DFT results

- orthorhombic KTeF5 (Pbcm, No. 57): r2SCAN nearest neighbours (Te–F) 1.90 Å, nearest neighbours (K–F) 2.68 Å
- LaCoSi2 (R-3m): r2SCAN nearest neighbours (Co–Si) 2.33 Å, nearest neighbours (La–Si) 3.10 Å
- monoclinic CuHgZrI6 (Cm, No. 8): r2SCAN+rVV10 nearest neighbours (Cu–I) 2.57 Å, nearest neighbours (Cu–Hg) 2.78 Å, nearest neighbours (Zr–I) 2.83 Å
- Tl2CdSnS4 (I-42m): r2SCAN+rVV10 nearest neighbours (Sn–S) 2.42 Å, nearest neighbours (Cd–S) 2.59 Å, nearest neighbours (Tl–S) 3.28 Å
- monoclinic NbPdSi (P2_1/m, No. 11): r2SCAN nearest neighbours (Pd–Si) 2.39 Å, nearest neighbours (Nb–Si) 2.62 Å
- tetragonal BeAl2Po4 (I-4, No. 82): r2SCAN+rVV10 nearest neighbours (Be–Po) 2.57 Å, nearest neighbours (Al–Po) 2.73 Å
- monoclinic Ba2Ni5Ge4 (C2/m, No. 12): r2SCAN nearest neighbours (Ni–Ge) 2.28 Å, nearest neighbours (Ni–Ni) 2.47 Å, nearest neighbours (Ba–Ge) 3.37 Å
- tetragonal CeNi2B2C (I4/mmm, No. 139): r2SCAN nearest neighbours (B–C) 1.50 Å, nearest neighbours (Ni–B) 2.09 Å, nearest neighbours (Ce–C) 2.57 Å
- Zr2Ni3IrSi4 (P-4m2): r2SCAN nearest neighbours (Ni–Si) 2.20 Å, nearest neighbours (Ir–Si) 2.35 Å, nearest neighbours (Zr–Si) 2.94 Å
- monoclinic Ca3Ti8S16 (C2/m, No. 12): r2SCAN nearest neighbours (Ti–S) 2.40 Å, nearest neighbours (Ca–S) 2.76 Å
- triclinic Li4V2(HPO4)3(PO4) (P1, No. 1): r2SCAN+U nearest neighbours (H–O) 0.97 Å, nearest neighbours (P–O) 1.51 Å, nearest neighbours (Li–O) 1.91 Å, nearest neighbours (V–O) 2.02 Å
- rhombohedral Sr2RhP (R3m, No. 160): r2SCAN+rVV10 nearest neighbours (Rh–P) 2.40 Å, nearest neighbours (Sr–P) 3.13 Å, nearest neighbours (Sr–Rh) 3.13 Å
- orthorhombic HfRhSi2 (Cmcm, No. 63): r2SCAN nearest neighbours (Rh–Si) 2.32 Å, nearest neighbours (Hf–Si) 2.77 Å
- tetragonal YMg30VO32 (P4/mmm, No. 123): r2SCAN+U nearest neighbours (Mg–O) 2.05 Å, nearest neighbours (V–O) 2.16 Å, nearest neighbours (Y–O) 2.21 Å
- MnIr2Zn (Fm-3m): r2SCAN nearest neighbours (Ir–Zn) 2.60 Å, nearest neighbours (Mn–Ir) 2.60 Å
- CaNi9Zn2 (P4/mbm): r2SCAN nearest neighbours (Ni–Ni) 2.26 Å, nearest neighbours (Ni–Zn) 2.57 Å, nearest neighbours (Ca–Ni) 2.94 Å
- orthorhombic Zr6MoZn5 (Cmmm, No. 65): r2SCAN nearest neighbours (Zr–Zn) 2.85 Å, nearest neighbours (Zr–Mo) 2.86 Å
- Sr4AuN2 (Cmcm): r2SCAN+rVV10 nearest neighbours (Sr–N) 2.58 Å, nearest neighbours (Sr–Au) 3.13 Å
- cubic BaSrB12 (Fm-3m, No. 225): r2SCAN nearest neighbours (B–B) 1.73 Å, nearest neighbours (Ba–B) 3.11 Å, nearest neighbours (Sr–B) 3.11 Å
- tetragonal Cu4ScTe4 (I-42m, No. 121): r2SCAN nearest neighbours (Cu–Te) 2.59 Å, nearest neighbours (Sc–Te) 2.74 Å
- tetragonal Ra2Ca2Bi2O (I4/mmm, No. 139): r2SCAN+rVV10 nearest neighbours (Ca–O) 2.50 Å, nearest neighbours (Ra–O) 3.00 Å, nearest neighbours (Ca–Bi) 3.37 Å
- Na2S (Pnma): r2SCAN nearest neighbours (Na–S) 2.73 Å
- tetragonal BaGa2Sn2 (I4/mmm, No. 139): r2SCAN nearest neighbours (Ga–Ga) 2.54 Å, nearest neighbours (Ga–Sn) 2.87 Å, nearest neighbours (Ba–Sn) 3.65 Å
- tetragonal Ba2Ga7Si (P-4m2, No. 115): r2SCAN nearest neighbours (Ga–Ga) 2.62 Å, nearest neighbours (Ga–Si) 2.64 Å, nearest neighbours (Ba–Ga) 3.48 Å
- monoclinic Cs6Au2BrCl3 (C2/m, No. 12): r2SCAN+rVV10 nearest neighbours (Cs–Cl) 3.46 Å, nearest neighbours (Cs–Au) 3.57 Å, nearest neighbours (Cs–Br) 3.58 Å
- cubic La3CBi (Pm-3m, No. 221): r2SCAN+rVV10 nearest neighbours (La–C) 2.60 Å, nearest neighbours (La–Bi) 3.68 Å
- orthorhombic HfCu6Al6 (Immm, No. 71): r2SCAN nearest neighbours (Cu–Cu) 2.47 Å, nearest neighbours (Cu–Al) 2.51 Å, nearest neighbours (Hf–Al) 2.89 Å
- ZrV2Ga4 (I4/mmm): r2SCAN nearest neighbours (Ga–Ga) 2.54 Å, nearest neighbours (V–V) 2.61 Å, nearest neighbours (Zr–Ga) 2.77 Å
- LaRh3Sn2 (Imma): r2SCAN nearest neighbours (Rh–Sn) 2.63 Å, nearest neighbours (La–Rh) 3.30 Å
- monoclinic Cu2(SO4)3 (C2/c, No. 15): r2SCAN nearest neighbours (S–O) 1.42 Å, nearest neighbours (Cu–O) 1.85 Å
- K2AgYbCl6 (R-3m): r2SCAN+rVV10 nearest neighbours (Yb–Cl) 2.58 Å, nearest neighbours (Ag–Cl) 2.64 Å, nearest neighbours (K–Cl) 3.50 Å
- tetragonal AgAu2Zn2 (P4/mbm, No. 127): r2SCAN nearest neighbours (Au–Zn) 2.59 Å, nearest neighbours (Ag–Zn) 2.91 Å